First-principles data

| crystal | space group | system | method | net magnetic moment μ [Bohr magnetons per atom] | lab value |
|---|---|---|---|---|---|
| Fe1 Nd1 Si1 | P4/nmm, tetragonal | (001) biaxial strain, ε = -1.5% | PBE | 1.10 | unstrained Fe1 Nd1 Si1 (PbFCl type, P4/nmm): saturation moment per atom 0.467 μB |
| Mn1 Na1 Sb1 | P4/nmm, tetragonal | uniaxial [110] strain of +2% | PBEsol | 0.00 | - |
| Co3 Pt1 Si4 | Amm2, orthorhombic | strained +2.25% in shear between [100] and [001] | PBEsol | 0.17 | - |
| MnFe3B4 | Pm | -2% biaxial strain in the (001) plane | LDA | 0.67 | - |
| Fe1 Sb1 Se3 | R3, rhombohedral | - | PBEsol | 0.00 | - |
| Ni1 O1 | R-3m, rhombohedral | - | TASK | 0.00 | - |
| Ba1 Mo1 S3 | P6_3/mmc, hexagonal | (11-20) biaxial strain, ε = +1.6% | PBEsol | 0.26 | - |
| L12 PtNi3 | Pm-3m, cubic | - | PBE | 0.61 | saturation moment per atom 0.38 μB (Cu3Au type (L1_2), ordered, annealed, ordered; extrapolated to 0 K) |